a-Si-Al-Ba-O-N (cation ratio Si:Al:Ba = 70:23:7, N/(N+O) = 0.42) | r2SCAN with HSE06's shift (remark: a learned potential made the glass) | calculated optical band gap (Tauc): 5.17 eV | refractive index at 633 nm: 1.767
a-AlBaO$_{x}$ (Al:Ba = 50:50) | r2SCAN with HSE06's shift (remark: a learned potential made the glass) | calculated optical band gap (Tauc): 4.81 eV | refractive index at 633 nm: 1.763
a-SnGaZnHfO$_{x}$ (Sn:Ga:Zn:Hf = 63:14:14:9) | DFT (r2SCAN) (remark: a learned potential made the glass) | static dielectric constant: 14.4
Mo–Cu amorphous alloy (66 at.% Mo and 34 at.% Cu) | DFT (r2SCAN) (remark: a learned potential made the glass) | material density: 9.645 g/cm³ | mean coordination number ⟨r⟩: 12.6 | average distance between bonded atoms: 2.766 Å | per-atom formation energy: 0.337 eV per atom
a-Ge–Te–S (27 at.% Ge, 17 at.% Te and 56 at.% S) | r2SCAN with HSE06's shift (remark: a learned potential made the glass) | refractive index at 1550 nm: 2.375
W–Cu–Al amorphous alloy (59 at.% W, 29 at.% Cu and 12 at.% Al) | DFT (r2SCAN) (remark: a learned potential made the glass) | material density: 14.54 g/cm³ | mean coordination number ⟨r⟩: 12.4 | average distance between bonded atoms: 2.763 Å | per-atom formation energy: 0.319 eV per atom
amorphous Al76Zr15Si9 oxynitride with 6% N | r2SCAN with HSE06's shift (remark: a learned potential made the glass) | calculated optical band gap (Tauc): 5.08 eV | refractive index at 633 nm: 1.787
a-InGaSiO$_{x}$ (In:Ga:Si = 88:6:6) | r2SCAN with HSE06's shift (remark: a learned potential made the glass) | refractive index at 633 nm: 2.093
amorphous tin indium zinc oxide (Sn$_{0.53}$In$_{0.4}$Zn$_{0.07}$O$_{1.73}$) | r2SCAN+rVV10 (remark: a learned potential made the glass) | material density: 6.629 g/cm³ | elastic modulus: 110 GPa | average cation coordination number: 5.71 | average distance between bonded atoms: 2.102 Å | per-atom formation energy: -1.75 eV per atom
a-SiCaO$_{x}$ (Si:Ca = 65:35) | r2SCAN+rVV10 (remark: a learned potential made the glass) | material density: 2.611 g/cm³ | elastic modulus: 64.3 GPa | average cation coordination number: 4.66 | average distance between bonded atoms: 1.959 Å | per-atom formation energy: -3.13 eV per atom
a-HfYSiO$_{x}$ (Hf:Y:Si = 61:33:6) | DFT (r2SCAN) (remark: a learned potential made the glass) | static dielectric constant: 18.6
a-ZnSnGaO$_{x}$ (Zn:Sn:Ga = 39:31:30) | r2SCAN with HSE06's shift (remark: a learned potential made the glass) | refractive index at 633 nm: 2.008